First-principles data

A Ga atom (neighbours O at 1.77, 1.79 and 1.88 Å; nearest metal Zn at 2.94 Å; 1.78 Å from the defect) at an O vacancy (charge +1; the missing O was bonded to 2 Ga and 1 Zn; nearest metals Ga at 1.8 Å, Ga at 1.8 Å, Zn at 2.4 Å, Ga at 3.9 Å and In at 3.9 Å) in amorphous InGaZnO4 was studied in DFT-r2SCAN (remark: a learned potential made the glass; this form is never the stable one in HSE06), where its net s spin on the atom (in its PAW sphere) equals 0.031 electrons, its net p spin on the atom (in its PAW sphere) equals 0.067 electrons and its net d spin on the atom (in its PAW sphere) equals 0.014 electrons.